Relaxed structures from a DFT study of SiMe3(NHSiMe3) adsorbed on hydroxylated wurtzite ZnO(0001), with 5.6 bridging OH per nm²

They can include metastable forms and reference structures, such as a clean host or a free molecule. Learned potentials proposed many of the starting structures, and made any amorphous part.

A slab (C6H31NO54Si2Zn48), relaxed in r2SCAN+rVV10 with the first 54 atoms held:
142
Lattice="11.174 0 0 -5.587 9.677 0 0 0 36" pbc="T T F"
H 0.863 1.576 5
H 6.45 1.576 5
H 0.863 4.802 5
H 6.45 4.801 5
H 0.863 8.027 5
H 6.45 8.027 5
O 0.86 1.577 5.964
O 6.447 1.577 5.964
O 3.672 3.197 5.997
O 9.259 3.197 5.997
O 0.86 4.803 5.964
O 6.447 4.803 5.964
O -1.915 6.423 5.997
O 3.672 6.423 5.997
O 0.86 8.028 5.964
O 6.447 8.029 5.964
O -1.915 9.648 5.997
O 3.672 9.649 5.997
Zn 4.475 1.585 6.592
Zn 10.062 1.585 6.592
Zn 1.898 3.19 6.626
Zn 7.486 3.19 6.626
Zn -1.112 4.81 6.592
Zn 4.475 4.81 6.592
Zn -3.688 6.416 6.626
Zn 1.899 6.416 6.626
Zn -1.112 8.036 6.592
Zn 4.475 8.036 6.592
Zn -3.688 9.642 6.626
Zn 1.898 9.642 6.626
O 4.606 1.587 8.586
O 10.193 1.587 8.586
O 1.752 3.179 8.559
O 7.339 3.179 8.559
O -0.981 4.812 8.586
O 4.606 4.812 8.586
O 1.752 6.405 8.559
O 7.339 6.405 8.559
O -0.981 8.038 8.586
O 4.606 8.038 8.586
O -3.836 9.63 8.559
O 1.752 9.63 8.559
Zn 3.638 3.2 9.166
Zn 9.225 3.2 9.166
Zn -1.949 6.425 9.166
Zn 3.638 6.425 9.166
Zn -1.949 9.651 9.166
Zn 3.638 9.651 9.166
Zn 0.864 1.565 9.272
Zn 6.451 1.565 9.272
Zn 0.864 4.791 9.272
Zn 6.451 4.79 9.272
Zn 0.864 8.016 9.272
Zn 6.451 8.016 9.272
O 3.588 3.172 11.137
O 9.195 3.183 11.113
O -2.017 6.403 11.118
O 3.571 6.415 11.132
O -2.007 9.627 11.125
O 3.577 9.64 11.129
O 0.897 1.578 11.231
O 6.465 1.591 11.239
O 0.906 4.806 11.23
O 6.458 4.826 11.221
O 0.889 8.035 11.237
O 6.464 8.035 11.232
Zn 4.543 1.554 11.7
Zn 10.157 1.567 11.678
Zn -1.015 4.807 11.66
Zn 4.544 4.801 11.682
Zn -1.038 8.012 11.669
Zn 4.55 8.024 11.687
Zn 7.389 3.228 11.891
Zn 1.78 9.653 11.946
Zn 1.783 3.19 11.974
Zn 1.775 6.42 11.977
Zn 7.364 6.428 11.963
Zn -3.803 9.64 11.97
O 4.535 1.477 13.642
O 10.13 1.542 13.602
O -1.022 4.776 13.574
O 4.508 4.776 13.609
O -1.056 7.943 13.584
O 4.494 8.01 13.613
O 7.442 3.284 13.879
O 7.351 0.035 13.988
O 1.81 3.191 13.984
O 7.368 6.432 13.968
O 1.764 6.453 14.007
O -3.786 9.632 13.969
Zn 3.732 3.136 14.312
Zn 9.339 3.173 14.286
Zn -1.891 6.348 14.328
Zn 3.692 6.39 14.332
Zn 3.7 9.632 14.334
Zn 6.337 1.716 14.387
Zn -1.874 9.54 14.372
Zn 0.669 8.081 14.515
Zn 0.684 1.562 14.584
Zn 0.667 4.809 14.594
Zn 6.252 4.829 14.568
Zn 6.239 8.033 14.573
O 5.372 3.132 15.608
O -0.313 3.15 15.698
O 5.25 6.379 15.706
O 5.262 9.595 15.696
O -0.451 6.267 15.785
O -0.517 9.248 15.889
H 2.521 1.554 16.41
H -0.784 8.47 16.398
H 5.306 2.834 16.532
H 7.917 2.301 16.635
H -0.486 3.084 16.641
H 5.147 9.552 16.648
H -0.645 5.933 16.665
H 5.11 6.307 16.654
H 7.73 0.546 16.781
H 5.081 0.845 17.297
C 7.956 1.462 17.339
H 3.556 4.267 17.29
H 2.367 0.198 17.527
C 2.322 1.288 17.455
H 8.981 1.386 17.71
H 1.301 1.603 17.679
N 5.133 1.576 18.028
C 3.408 3.983 18.337
Si 3.58 2.128 18.554
H 2.412 4.32 18.64
Si 6.712 1.7 18.72
H 6.779 4.178 18.711
H 4.138 4.533 18.937
C 6.917 3.403 19.47
H 1.321 9.074 19.61
H 7.916 3.523 19.896
C 7.013 0.4 20.032
H 6.198 3.589 20.272
C 3.269 1.71 20.352
H 8.015 0.478 20.461
H 3.32 0.631 20.519
H 2.285 2.056 20.679
H 6.293 0.49 20.849
H 4.011 2.179 21.004

A slab (C6H31NO54Si2Zn48), relaxed in r2SCAN+rVV10 with the first 54 atoms held:
142
Lattice="11.174 0 0 -5.587 9.677 0 0 0 36" pbc="T T F"
H 0.863 1.576 5
H 6.45 1.576 5
H 0.863 4.802 5
H 6.45 4.801 5
H 0.863 8.027 5
H 6.45 8.027 5
O 0.86 1.577 5.964
O 6.447 1.577 5.964
O 3.672 3.197 5.997
O 9.259 3.197 5.997
O 0.86 4.803 5.964
O 6.447 4.803 5.964
O -1.915 6.423 5.997
O 3.672 6.423 5.997
O 0.86 8.028 5.964
O 6.447 8.029 5.964
O -1.915 9.648 5.997
O 3.672 9.649 5.997
Zn 4.475 1.585 6.592
Zn 10.062 1.585 6.592
Zn 1.898 3.19 6.626
Zn 7.486 3.19 6.626
Zn -1.112 4.81 6.592
Zn 4.475 4.81 6.592
Zn -3.688 6.416 6.626
Zn 1.899 6.416 6.626
Zn -1.112 8.036 6.592
Zn 4.475 8.036 6.592
Zn -3.688 9.642 6.626
Zn 1.898 9.642 6.626
O 4.606 1.587 8.586
O 10.193 1.587 8.586
O 1.752 3.179 8.559
O 7.339 3.179 8.559
O -0.981 4.812 8.586
O 4.606 4.812 8.586
O 1.752 6.405 8.559
O 7.339 6.405 8.559
O -0.981 8.038 8.586
O 4.606 8.038 8.586
O -3.836 9.63 8.559
O 1.752 9.63 8.559
Zn 3.638 3.2 9.166
Zn 9.225 3.2 9.166
Zn -1.949 6.425 9.166
Zn 3.638 6.425 9.166
Zn -1.949 9.651 9.166
Zn 3.638 9.651 9.166
Zn 0.864 1.565 9.272
Zn 6.451 1.565 9.272
Zn 0.864 4.791 9.272
Zn 6.451 4.79 9.272
Zn 0.864 8.016 9.272
Zn 6.451 8.016 9.272
O 3.571 3.208 11.118
O 9.158 3.196 11.132
O -1.998 6.437 11.137
O 3.608 6.427 11.113
O 3.579 9.646 11.129
O -2.006 9.66 11.124
O 0.878 1.565 11.232
O 6.477 1.565 11.237
O 0.87 4.774 11.221
O 6.494 4.794 11.23
O 0.878 8.008 11.239
O 6.486 8.022 11.231
Zn 4.55 1.599 11.669
Zn 10.138 1.587 11.686
Zn -1.043 4.81 11.684
Zn 4.573 4.804 11.66
Zn 4.572 8.043 11.678
Zn -1.044 8.056 11.701
Zn 1.803 6.372 11.891
Zn 1.781 9.623 11.944
Zn 1.778 3.173 11.963
Zn 7.363 3.18 11.978
Zn 7.37 6.41 11.975
Zn -3.802 9.638 11.97
O 10.082 1.599 13.612
O 4.533 1.666 13.583
O -1.078 4.832 13.611
O 4.566 4.832 13.572
O -1.05 8.131 13.643
O 4.546 8.065 13.601
O 1.857 6.318 13.878
O 7.352 3.149 14.009
O 1.783 3.172 13.966
O 7.397 6.411 13.985
O -3.784 9.65 13.968
O 1.768 9.566 13.985
Zn 9.28 3.217 14.334
Zn 3.698 3.26 14.33
Zn 3.753 6.434 14.287
Zn -1.855 6.472 14.313
Zn 3.704 9.652 14.331
Zn 3.715 0.069 14.373
Zn 0.752 7.886 14.387
Zn 6.26 1.52 14.509
Zn 0.654 1.573 14.571
Zn 0.667 4.775 14.568
Zn 6.253 4.794 14.595
Zn 6.273 8.044 14.587
O -0.214 6.476 15.61
O 10.852 0.012 15.694
O -0.333 3.228 15.706
O 5.273 6.457 15.698
O 5.129 3.346 15.79
O 5.074 0.368 15.886
H 4.811 1.151 16.39
H -3.028 7.958 16.375
H -0.271 6.778 16.534
H 10.734 0.058 16.646
H 5.094 6.528 16.639
H -0.467 3.291 16.655
H 4.928 3.696 16.663
H 2.339 7.236 16.673
H 2.169 8.998 16.723
C 2.388 8.112 17.329
H -0.493 8.777 17.285
H -1.961 5.312 17.391
C -3.245 8.271 17.405
H -3.221 9.364 17.424
H -4.263 7.946 17.631
H 3.415 8.202 17.694
N -0.435 8.055 18.024
C -2.127 5.639 18.422
Si -1.987 7.504 18.556
H 8.053 5.301 18.728
Si 1.143 7.97 18.723
H 1.221 5.497 18.883
H -1.397 5.129 19.056
H 6.929 0.653 19.446
C 1.344 6.323 19.587
C 1.447 9.36 19.939
H 2.339 6.238 20.033
C -2.331 8.004 20.327
H 0.617 6.188 20.392
H -2.301 9.091 20.438
H 2.45 9.312 20.371
H -3.314 7.658 20.657
H 0.728 9.328 20.761
H -1.591 7.583 21.012

A slab (C6H31NO54Si2Zn48), relaxed in r2SCAN+rVV10 with the first 54 atoms held:
142
Lattice="11.174 0 0 -5.587 9.677 0 0 0 36" pbc="T T F"
H 0.863 1.576 5
H 6.45 1.576 5
H 0.863 4.802 5
H 6.45 4.801 5
H 0.863 8.027 5
H 6.45 8.027 5
O 0.86 1.577 5.964
O 6.447 1.577 5.964
O 3.672 3.197 5.997
O 9.259 3.197 5.997
O 0.86 4.803 5.964
O 6.447 4.803 5.964
O -1.915 6.423 5.997
O 3.672 6.423 5.997
O 0.86 8.028 5.964
O 6.447 8.029 5.964
O -1.915 9.648 5.997
O 3.672 9.649 5.997
Zn 4.475 1.585 6.592
Zn 10.062 1.585 6.592
Zn 1.898 3.19 6.626
Zn 7.486 3.19 6.626
Zn -1.112 4.81 6.592
Zn 4.475 4.81 6.592
Zn -3.688 6.416 6.626
Zn 1.899 6.416 6.626
Zn -1.112 8.036 6.592
Zn 4.475 8.036 6.592
Zn -3.688 9.642 6.626
Zn 1.898 9.642 6.626
O 4.606 1.587 8.586
O 10.193 1.587 8.586
O 1.752 3.179 8.559
O 7.339 3.179 8.559
O -0.981 4.812 8.586
O 4.606 4.812 8.586
O 1.752 6.405 8.559
O 7.339 6.405 8.559
O -0.981 8.038 8.586
O 4.606 8.038 8.586
O -3.836 9.63 8.559
O 1.752 9.63 8.559
Zn 3.638 3.2 9.166
Zn 9.225 3.2 9.166
Zn -1.949 6.425 9.166
Zn 3.638 6.425 9.166
Zn -1.949 9.651 9.166
Zn 3.638 9.651 9.166
Zn 0.864 1.565 9.272
Zn 6.451 1.565 9.272
Zn 0.864 4.791 9.272
Zn 6.451 4.79 9.272
Zn 0.864 8.016 9.272
Zn 6.451 8.016 9.272
O 3.58 3.197 11.129
O 9.167 3.213 11.124
O -2.018 6.437 11.116
O 3.569 6.424 11.133
O -1.981 9.656 11.112
O 3.586 9.665 11.138
O 0.876 1.555 11.24
O 6.487 1.573 11.231
O 0.891 4.789 11.238
O 6.464 4.792 11.232
O 0.906 8.019 11.23
O 6.455 8.001 11.221
Zn 4.574 1.592 11.676
Zn 10.126 1.608 11.699
Zn -1.038 4.829 11.667
Zn 4.551 4.816 11.686
Zn -1.016 8.033 11.658
Zn 4.542 8.038 11.686
Zn 1.783 3.169 11.939
Zn -3.784 9.596 11.892
Zn 7.372 3.188 11.973
Zn 1.774 6.407 11.979
Zn 7.364 6.4 11.963
Zn 1.78 9.636 11.977
O 4.55 1.618 13.598
O 10.117 1.693 13.641
O 4.494 4.834 13.612
O -1.05 4.908 13.58
O -1.024 8.07 13.569
O 4.505 8.063 13.613
O -3.733 9.544 13.883
O 1.773 3.103 13.987
O 7.392 3.204 13.971
O 1.758 6.375 14.015
O 7.368 6.403 13.964
O 1.803 9.636 13.987
Zn 9.311 0.031 14.312
Zn 3.714 3.207 14.323
Zn -1.891 6.497 14.333
Zn 3.689 6.451 14.337
Zn -1.836 9.669 14.29
Zn 0.743 1.43 14.374
Zn -1.871 3.312 14.375
Zn 0.683 4.735 14.493
Zn 6.276 1.597 14.597
Zn 6.243 4.805 14.571
Zn 0.655 8.021 14.599
Zn 6.249 8.002 14.574
O 10.939 0.033 15.605
O 5.259 0.028 15.704
O 5.277 3.239 15.693
O 5.253 6.457 15.706
O -0.495 6.615 15.813
O -0.51 3.646 15.883
H -0.766 4.446 16.364
H 10.906 0.357 16.522
H 8.16 1.026 16.499
H 5.084 0.107 16.646
H 5.132 3.295 16.641
H -0.741 7.037 16.642
H 2.32 2.916 16.748
H 5.132 6.507 16.658
H -3.353 9.57 16.828
H 8.105 2.679 17.128
H -0.351 2.425 17.266
C 8.061 1.623 17.413
H 7.064 1.427 17.817
C 2.374 2.909 17.842
H 4.005 8.499 17.925
C -3.465 9.56 17.918
N -0.26 1.696 17.996
H 3.425 2.822 18.131
H 2.003 3.876 18.19
H -4.087 8.697 18.169
H -2.478 9.398 18.362
Si 1.37 1.493 18.536
Si 9.398 1.18 18.648
C 3.844 8.998 18.886
H 2.904 8.63 19.304
H 4.646 8.69 19.562
H 8.976 3.089 20.175
C 8.993 2.002 20.281
C 1.462 1.477 20.406
H 8.012 1.687 20.648
H 2.494 1.353 20.743
H 0.882 0.654 20.831
H 1.078 2.407 20.829
H 9.727 1.757 21.051
